First-principles data

## bare cubic TaN(100), distorted, F atom (bonded to Ta of the surface; one of 3 alike) of reacted ClF3 (split into Cl (on Ta) and 3 × F (on Ta)), coverage 0.65 per nm²
r2SCAN ΔSCF on r2SCAN+rVV10 geometries results
remark: not checked against measurements; the thin slab distorts; the surface is metastable, as it has a lower form; the slab is probably too thin, so it may be 0.4 eV off; other products may be lower
shift in fluorine 1s binding energy, referred to the vacuum level by adding the adsorbate-free surface's work function, from the average for nonequivalent Cl-bonded F atoms in ClF3 vapor: -5.63 eV
initial-state part of the F 1s shift (relative to F bonded to Cl in gaseous ClF3, the mean over its unlike such atoms, after adding the adsorbate-free surface's work function): -3.13 eV
final-state (screening) part of the F 1s shift (relative to F bonded to Cl in gaseous ClF3, the mean over its unlike such atoms, after adding the adsorbate-free surface's work function): -2.50 eV

## CH3-terminated α-cristobalite SiO2(101) (4.9 Si-CH3/nm²), F atom (bonded to Si of the surface) of reacted ClF3 (split into ClF (with no bond to the surface), CH3F (with CH3 from the slab, with no bond to the surface) and F (on Si)), 0.61 nm⁻² coverage
r2SCAN ΔSCF on r2SCAN+rVV10 geometries results
remark: not checked against measurements; other products may be lower
ΔE_B(F 1s) vs. the mean for inequivalent Cl-bound F in ClF3(g): -1.33 eV
initial-state part of the F 1s shift (relative to F bonded to Cl in gaseous ClF3, the mean over its unlike such atoms): -1.16 eV
final-state (screening) part of the F 1s shift (relative to F bonded to Cl in gaseous ClF3, the mean over its unlike such atoms): -0.17 eV

## monoclinic hafnia, F replacing O neighboring N replacing O, charge 0, on the O site with 3 Hf at 2.04 to 2.14 Å and the O site with 4 Hf at 2.14 to 2.25 Å, atom: F with 3 Hf at 2.11 to 2.31 Å, 3 O at 2.53 to 2.71 Å and 1 N at 2.54 Å, part of the defect
HSE06 ΔSCF on r2SCAN geometries results
remark: such values missed their lab check, which had only other elements
ΔE_B(F 1s) relative to F_O (q = +1): -0.47 eV

## bare W(110), F atom (bonded to W of the surface; one of 2 alike) of reacted SF6 (split into FS (on W) and 5 × F (on W)), coverage 0.88 per nm²
PBEsol ΔSCF on r2SCAN+rVV10 geometries results
remark: not checked against measurements; other products may be lower
F 1s core-level shift (CLS) from F bound to S in gas-phase SF6 after conversion to the vacuum scale by adding the adsorbate-free surface's work function: -6.23 eV

## Si(100)-(2×1) with two Cl atoms per dimer, one at each end, F atom (in CF2; bonded to C; one of 2 alike) of reacted CF2 (inserted into a surface Si-Si bond), 0.85 nm⁻² coverage
PBEsol ΔSCF on r2SCAN+rVV10 geometries results
remark: not checked against measurements; other products may be lower
F 1s XPS chemical shift referenced to the F atom bonded to C in the free CF2 molecule: -4.12 eV

## (2×2)-O_hcp/Ru(0001) at θ_O = 0.25, F atom (bonded to Ta, and to Ru of the surface) of intact adsorbed TaF5, 0.99 nm⁻² coverage
RPBE ΔSCF on r2SCAN+rVV10 geometries results
remark: not checked against measurements
ΔE_B(F 1s) vs. TaF5(g) (F bound to Ta, 1.88 Å from its heavy neighbor) after adding the work function Φ of the adsorbate-free surface: -2.87 eV

## amorphous Al2O3 with 7.2 F per nm², F atom (bonded to C, and to Al of the surface) of intact adsorbed CHF3, coverage 0.90 per nm²
PBEsol ΔSCF on r2SCAN+rVV10 geometries results
remark: not checked against measurements; one small patch, and a learned potential made the glass; the surface is metastable, as it has a lower form
F 1s XPS chemical shift referenced to the F atom bonded to C in the free CHF3 molecule: 0.27 eV

## pristine TiN(100), F atom (bonded to Ti of the surface) of reacted HF (split into F (on Ti) and H (on Ti)), 0.86 nm⁻² coverage
PBEsol ΔSCF on r2SCAN+rVV10 geometries results
remark: not checked against measurements; other products may be lower
F 1s core-level shift (CLS) from F bound to H in gas-phase HF after conversion to the vacuum scale by adding the adsorbate-free surface's work function: -7.47 eV

## adsorbate-free Ir(111), F atom (bonded to C; one of 6 alike) of intact adsorbed hexafluoroacetylacetone (enol), 0.98 nm⁻² coverage
r2SCAN ΔSCF on r2SCAN+rVV10 geometries results
remark: not checked against measurements
core-level F 1s binding-energy shift (relative to F bonded to C in gaseous Hhfac, 1.35 Å from its heavy neighbour, after adding the adsorbate-free surface's work function): -1.96 eV
initial-state part of the F 1s shift (relative to F bonded to C in gaseous Hhfac, 1.35 Å from its heavy neighbour, after adding the adsorbate-free surface's work function): -0.13 eV
final-state (screening) part of the F 1s shift (relative to F bonded to C in gaseous Hhfac, 1.35 Å from its heavy neighbour, after adding the adsorbate-free surface's work function): -1.83 eV

## adsorbate-free Co(0001), F atom (bonded to Mo; F-Mo 1.86 Å) of intact adsorbed MoF6, 1.19 nm⁻² coverage
r2SCAN ΔSCF on r2SCAN+rVV10 geometries results
remark: not checked against measurements; at best metastable, as a reacted form is lower; a charge-transfer final state, so the main line may lie higher
F 1s core-level shift (CLS) from F bound to Mo in gas-phase MoF6 after conversion to the vacuum scale by adding the adsorbate-free surface's work function: -5.05 eV
final-state contribution to the F 1s core-level shift relative to F bonded to Mo in gas-phase MoF6, with the work function of the adsorbate-free surface added: -3.09 eV

## pristine RuAl(110), F atom (in F5Mo; bonded to Mo, and to Al of the surface; F-Mo 2.06 Å, F-surface Al 1.84 Å) of reacted MoF6 (split into F5Mo (on Al and Ru) and F (on Al and Ru)), 1.00 nm⁻² coverage
RPBE ΔSCF on r2SCAN+rVV10 geometries results
remark: not checked against measurements; other products may be lower
F 1s core-level shift (CLS) from F bound to Mo in gas-phase MoF6 after conversion to the vacuum scale by adding the adsorbate-free surface's work function: -3.32 eV

## dimerized (100) surface of Si0.5Ge0.5 with (2×1) periodicity and one hydrogen atom adsorbed on each dimer atom, F atom (in C5H3F6O2; bonded to C; one of 6 alike) of reacted hexafluoroacetylacetone (enol) (turned into C5H3F6O2 (with H from the slab, on Si)), 0.82 nm⁻² coverage
PBEsol ΔSCF on r2SCAN+rVV10 geometries results
remark: not checked against measurements; one random arrangement of the alloy; other products may be lower
shift in fluorine 1s binding energy from that of fluorine bonded to carbon in Hhfac vapor at 1.34 Å from the neighboring heavy atom: -1.85 eV

## monoclinic HZO (Pc, No. 7), F replacing O, polar orthorhombic phase, Hf and Zr in alternate (001) planes, charge -1, on the O site with 2 Zr at 2.03 to 2.16 Å and 1 Hf at 2.13 Å, atom: F with 2 Zr at 2.21 to 2.24 Å, 1 Hf at 2.26 Å and 6 O at 2.44 to 2.84 Å, part of the defect
PBEsol ΔSCF on r2SCAN geometries results
remark: such values missed their lab check, which had only other elements
ΔE_B(F 1s) relative to F_O (q = +1): -0.45 eV

## monoclinic zirconium dioxide (P21/c, No. 14), Ge replacing Zr neighboring a F interstitial, charge -1, on the O site with 3 Zr at 2.05 to 2.16 Å, atom: F with 3 Zr at 2.17 to 2.45 Å, 7 O at 2.39 to 2.77 Å and 1 Ge at 2.71 Å, part of the defect
HSE06 ΔSCF on r2SCAN geometries results
remark: such values missed their lab check, which had only other elements
ΔE_B(F 1s) relative to F_O (q = +1): -1.72 eV

## AlN(0001), with NH2 on three in four of the top Al atoms and NH3 on the rest, F atom (no bond to the surface; accepting 3 H bonds from N) of reacted hexafluorobutadiene (split into C4HF5 (with H from the slab, on N) and F (with no bond to the surface)), coverage 1.00 per nm²
HSE06 ΔSCF on r2SCAN+rVV10 geometries results
remark: not checked against measurements; the slab has an unscreened polarization field; other products may be lower
shift in fluorine 1s binding energy from that of fluorine bonded to carbon at a distance of 1.35 Å in C4F6 vapour: -7.61 eV

## amorphous Si3N4 with NH2 and NH surface densities of 4.3 and 4.3 nm⁻², respectively, F atom (bonded to W; one of 5 alike) of intact adsorbed WF6, 0.86 nm⁻² coverage
HSE06 ΔSCF on r2SCAN+rVV10 geometries results
remark: not checked against measurements; one small patch, and a learned potential made the glass; the surface is metastable, as it has a lower form; partly dissociated, with a bond stretched by over 18%; less sure, as electrons probably drifted into a level that the hole pulls down
F 1s XPS chemical shift referenced to the F atom bonded to W in the free WF6 molecule: -4.22 eV

## adsorbate-free Rh(111), F atom (bonded to 3 Rh of the surface; one of 2 alike) of reacted F2 (split into 2 × F (on Rh)), 1.01 nm⁻² coverage
PBEsol ΔSCF on r2SCAN+rVV10 geometries results
remark: not checked against measurements; other products may be lower
F 1s binding energy plus the adsorbate-free surface's work function, minus the same level's binding energy for F bonded to F in gas-phase F2: -8.70 eV

## 4H-silicon carbide, F interstitial neighboring an O interstitial, 4H polytype, charge +1, on the C site with 4 Si at 1.88 to 1.90 Å, atom: F with 1 C at 1.46 Å and 1 Si at 1.92 Å, part of the defect
r2SCAN ΔSCF results
remark: such values missed their lab check, which had only other elements
ΔE_B(F 1s) relative to F_C (q = +1): 0.03 eV
initial-state F 1s binding-energy shift with respect to the F_C defect with charge +1: 0.18 eV
final-state contribution to the F 1s core-level shift relative to F on the C site in charge state +1: -0.15 eV

## a-InGaZnO4 with OH coverage of 6.9 nm⁻², F atom (in ClF; bonded to Cl; accepting an H bond from O) of reacted ClF3 (split into ClF2O (with O from the slab, on In) and F (on In)), 0.86 nm⁻² coverage
r2SCAN ΔSCF on r2SCAN+rVV10 geometries results
remark: not checked against measurements; one small patch, and a learned potential made the glass; the surface is metastable, as it has a lower form; other products may be lower; less sure, as electrons probably drifted into a level that the hole pulls down
ΔE_B(F 1s) vs. the mean for inequivalent Cl-bound F in ClF3(g): -3.87 eV
final-state (screening) part of the F 1s shift (relative to F bonded to Cl in gaseous ClF3, the mean over its unlike such atoms): -2.05 eV

## unpassivated germanium (100) in the p(2×2) tilted-dimer structure, F atom (bonded to Ge of the surface) of reacted NF3 (split into F2N (on Ge) and F (on Ge)), 0.78 nm⁻² coverage
r2SCAN ΔSCF on r2SCAN+rVV10 geometries results
remark: not checked against measurements; other products may be lower
F 1s XPS chemical shift referenced to the F atom bonded to N in the free NF3 molecule: -5.90 eV
F 1s BE shift, initial-state part (reference: F bonded to N in gas-phase NF3): -3.18 eV
core-hole screening part of the F 1s CLS relative to F bonded to N in an isolated NF3 molecule: -2.72 eV

## clean C54-TiSi2(001), F atom (bonded to Si of the surface) of reacted NF3 (split into N (on Si and Ti), F (on Si) and 2 × F (on Ti)), 0.64 nm⁻² coverage
RPBE ΔSCF on r2SCAN+rVV10 geometries results
remark: not checked against measurements; the thin slab distorts; the surface is metastable, as it has a lower form; other products may be lower
F 1s core-level shift (CLS) from F bound to N in gas-phase NF3 after conversion to the vacuum scale by adding the adsorbate-free surface's work function: -5.57 eV

## cubic calcium fluoride, La replacing Ca, charge +1, atom: F with 1 La at 2.39 Å and 3 Ca at 2.40 Å, 2.4 Å from the defect
HSE06 ΔSCF on r2SCAN geometries results
remark: such values missed their lab check, which had only other elements
ΔE_B(F 1s) relative to the perfect crystal: 1.01 eV

## orthorhombic disilicon dinitride oxide (Cmc21, No. 36), F replacing O neighboring an O-on-N antisite, charge 0, atom: F with 1 Si at 1.64 Å, part of the defect
PBEsol ΔSCF on r2SCAN geometries results
remark: such values missed their lab check, which had only other elements
ΔE_B(F 1s) relative to F_O (q = +1): -3.57 eV

## adsorbate-free CoSi2(111) cut to expose an intact Si-Co-Si sandwich layer, F atom (bonded to Si of the surface) of reacted CF3 (split into CF2 (on Co and Si) and F (on Si)), 0.91 nm⁻² coverage
PBEsol ΔSCF on r2SCAN+rVV10 geometries results
remark: not checked against measurements; other products may be lower
F 1s core-level shift (CLS) from F bound to H in gas-phase HF after conversion to the vacuum scale by adding the adsorbate-free surface's work function: -4.49 eV

## pristine NiAl(110), F atom (bonded to Si; one of 2 alike) of intact adsorbed SiF4, 1.08 nm⁻² coverage
RPBE ΔSCF on r2SCAN+rVV10 geometries results
remark: not checked against measurements; partly dissociated, with a bond stretched by over 18%
F 1s core-level shift (CLS) from F bound to Si in gas-phase SiF4 after conversion to the vacuum scale by adding the adsorbate-free surface's work function: -4.06 eV

## clean NiSi(010) surface (indexed in Pnma with b as the shortest axis), F atom (bonded to W; F-W 1.87 Å) of intact adsorbed WF6, 0.89 nm⁻² coverage
r2SCAN ΔSCF on r2SCAN+rVV10 geometries results
remark: not checked against measurements; the thin slab distorts; the surface is metastable, as it has a lower form; partly dissociated, with a bond stretched by over 18%; at best metastable, as a reacted form is lower
F 1s core-level shift (CLS) from F bound to W in gas-phase WF6 after conversion to the vacuum scale by adding the adsorbate-free surface's work function: -4.53 eV
initial-state contribution to the F 1s core-level shift relative to F bonded to W in gas-phase WF6, with the work function of the adsorbate-free surface added: -1.83 eV
final-state contribution to the F 1s core-level shift relative to F bonded to W in gas-phase WF6, with the work function of the adsorbate-free surface added: -2.70 eV

## hydroxylated (0001) surface of wurtzite ZnO with 5.6 bridging OH groups per nm², F atom (bonded to Zn of the surface; accepting 2 H bonds from O) of reacted HF (split into F (on Zn) and H (on O)), 0.92 nm⁻² coverage
r2SCAN ΔSCF on r2SCAN+rVV10 geometries results
remark: not checked against measurements; the slab has an unscreened polarization field; other products may be lower
F 1s XPS chemical shift referenced to the F atom bonded to H in the free HF molecule: -7.45 eV
F 1s BE shift, initial-state part (reference: F bonded to H in gas-phase HF): -3.76 eV
core-hole screening part of the F 1s CLS relative to F bonded to H in an isolated HF molecule: -3.69 eV